DFT results

Crystal, Space group, Method, Remark, Total magnetic moment per atom [μB per atom]
Pd5GaP, P4/mmm, PBEsol, -, 0.0
Ba4SrO5, R-3m, r²SCANh, -, 0.0
Re17Fe12 intermetallic, I-43m, r2SCAN, the magnetic order is undecided, 1.1
CaZnSn intermetallic, P6_3mc, r2SCAN, -, 0.0
magnesium manganese fluoride Mg2MnF6, P4_2/mnm, r²SCAN+U+rVV10, the magnetic order is undecided, 0.6
copper mercury manganese oxide CuHgMn2O6, P-1, r²SCAN+U, the magnetic order is undecided, 0.5
CoISe, Pmmn, r²SCAN+rVV10, the magnetic order is undecided, 0.0
potassium tungsten selenide K2WSe4, Pnma, r²SCAN+rVV10, -, 0.0
InGa3Te4, P63mc, r2SCAN, -, 0.0
AgCdCuSe4Si, I-4, r2SCAN, -, 0.0
yttrium iridium germanide YIrGe, Pnma, r²SCAN+rVV10, -, 0.0
Cd4MgS4Te, I-4, r²SCAN+rVV10, -, 0.0